Computed values

Formula & Space group & Case & Theory & Result \\
\hline
WTi$_{2}$O$_{6}$ & P$\bar{3}$1m & - & PBEsol+SOC & density of states within about 0.2 eV of the Fermi level 0.530 states/eV per atom; largest spin moment on one atom 0.707 μB; largest orbital moment on one atom, in size 0.232 μB \\
Sc$_{3}$Li$_{4}$Si$_{4}$ & Immm & with the lattice vectors of Sc$_{3}$Cu$_{4}$Si$_{4}$ & GAM & density of states within about 0.4 eV of the Fermi level 0.259 states/eV per atom \\
Mg3BN3 & P4/mmm & +1% biaxial strain in the (001) plane & DFT-LDA & energy relative to the unstrained cell 1.663 meV/atom; mean in-plane stress, positive in tension 2.892 GPa \\
SrCo$_{3}$V$_{4}$O$_{12}$ & Im$\bar{3}$ & - & PET-OMat-S (machine-learned potential) & lowest optical phonon at the zone centre (negative if imaginary) -285.6 cm⁻¹ \\
Ni7CuN2 & P4/mmm & on the lattice of Mn7CuN2 & HSE06 hybrid DFT & theoretical band gap 0.00 eV \\
FeCo$_{2}$PdNi$_{4}$ & P$\bar{4}$m2 & - & SevenNet-l3i5 (machine-learned potential) & energy of formation 0.00 eV per atom \\
Sc$_{2}$RuPd & Fm$\bar{3}$m & - & HLE17 & density of states within about 0.2 eV of the Fermi level 0.489 states/eV per atom; mean Fermi velocity 4.175 10⁵ m/s \\
Cu4Ge2TeSSe4 & Cm & -3% (010) biaxial strain & DFT (PBEsol) & volume 20.8 Å³ per atom \\